Calculated properties

[GGA-PBEsol] MnTe [Fm-3m], (110) surface, 3.9 Å film (remark: not the ground state): E_surf = 0.5 J/m^2
[r²SCAN] VZrP(001) [Pnma, orthorhombic], slab thickness = 11.7 Å (remark: doubtful: it includes the strain energy of another functional's geometry): E_surf = 2.4 J/m^2
[PET-OMat-S (machine-learned potential)] Co [Fm-3m], (111) surface, 10.2 Å film: E_surf = 2.1 J/m^2; vs lab value: Co (Fm-3m): mean surface energy = 2.282 J/m² (high temperature, near melting point)
[r2SCAN+D3(BJ)] fcc La [Fm-3m], (001) surface, 7.7 Å film (remark: doubtful: it includes the strain energy of another functional's geometry): E_surf = 0.8 J/m^2
[GGA-PBE] FePtSi2 [P21], (001) surface, 9.3 Å film (remark: doubtful: it includes the strain energy of another functional's geometry): E_surf = 1.5 J/m^2
[GGA-PBEsol] A-type Gd2O3(0001), slab thickness = 5.8 Å (remark: doubtful: it includes the strain energy of another functional's geometry): E_surf = 0.8 J/m^2
[MACE-MPA-0 (machine-learned potential)] Zn2CuNi(110) [P4/mmm, tetragonal], slab thickness = 3.8 Å: E_surf = 1.2 J/m^2
[r²SCAN] ε-HfH2 [I4/mmm], (100) surface, 6.9 Å film (remark: doubtful: it includes the strain energy of another functional's geometry): E_surf = 2.0 J/m^2
[r²SCAN] ThGeO4(001) [I41/a, tetragonal], slab thickness = 8.6 Å: E_surf = 1.1 J/m^2
[LDA] B1 AlN(110), slab thickness = 5.7 Å (remark: doubtful: it includes the strain energy of another functional's geometry): E_surf = 3.6 J/m^2
[PET-MAD-S 1.6+D3(BJ) (machine-learned potential)] CuNaO2(010) [C2/m, monoclinic], slab thickness = 8.3 Å: E_surf = 2.5 J/m^2
[GGA-PBE] TaAlN2O(010) [Cc, monoclinic], slab thickness = 12.2 Å: E_surf = 1.5 J/m^2
[GGA-PBEsol] MgSiN2(11-20) [R3m, rhombohedral], slab thickness = 6.2 Å: E_surf = 1.2 J/m^2
[GGA-PBEsol] CoFeSi4(001) [C2/m, monoclinic], slab thickness = 19.3 Å (remark: doubtful: the reference from which the result counts may be unsound): E_surf = 2.2 J/m^2
[GGA-PBEsol] fcc NiH(110), slab thickness = 3.9 Å: E_surf = 2.1 J/m^2
[GGA-PBE] MnP-type NiSi(100), slab thickness = 13.0 Å: E_surf = 2.1 J/m^2